{"compound": "In₂AgNaSe₄ (101̄7)", "space_group": "R3m", "method": "r2SCAN+rVV10", "surface formation energy [J/m2]": 0.4}
{"compound": "Y₃C₂Cl", "space_group": "P3̄m1", "method": "HSE06", "calculated min. direct gap [eV]": 0.93, "D_calc [g/cm³]": 4.80}
{"compound": "ZnCdMgAs₂", "space_group": "P3m1", "method": "HSE06", "maximum phonon frequency ω_max at Γ (HSE06, no NAC) [1/cm]": 240, "HSE06 I_IR of the most intense line [km/mol per formula unit]": 1236, "total IR intensity per unit volume (HSE06) [km/mol per Å³]": 16.75, "HSE06 intensity of the strongest IR band as a share of the total IR intensity [%]": 67, "position of the strongest IR peak (HSE06) [1/cm]": 212}
{"compound": "Cu8ZnCoTa6O24", "space_group": "R-3", "method": "r2SCAN+U", "net magnetization [μB per atom]": 0.0}
{"compound": "ICl₃", "space_group": "Pnma", "method": "HSE06+D3", "formation enthalpy [eV atom⁻¹]": -0.2, "measured": "ICl3 (P-1): formation enthalpy -89.5 kJ/mol (298 K)"}
{"compound": "CdCuTlTe₂", "space_group": "Pnma", "method": "HSE06", "calculated energy gap [eV]": 1.2}
{"compound": "SnZnP₂ (100)", "space_group": "Pna2₁", "method": "r2SCAN", "surface formation energy [J/m2]": 0.8}
{"compound": "Zn₁₁(CN₂)₁₀(OH)F", "space_group": "Imm2", "method": "r2SCAN+rVV10", "net magnetization [μB per atom]": 0.0}
{"compound": "ZrPtGe", "space_group": "F-43m", "system": "gap: G0W0, wavelength: 365, period: 100, width: 30, height: 150", "method": "Meep, on r2SCAN with the gap of G₀W₀@r2SCAN", "WGP ER (λ = 365 nm) [dB]": 45.7, "transmittance of the wire-grid polariser at a wavelength of 365 nm [%]": 61}
{"compound": "AuPt₂", "space_group": "P6₃/mmc", "method": "r2SCAN", "net magnetization [μB per atom]": 0.0}
{"compound": "InTlCa₂", "space_group": "Fm3̄m", "method": "r2SCAN", "modulus of rigidity (G) [GPa]": 22, "modulus of elasticity [GPa]": 55}
{"compound": "AlAgP₂S₆", "space_group": "P3̄1c", "method": "HSE06+D3", "calculated energy gap [eV]": 3.0}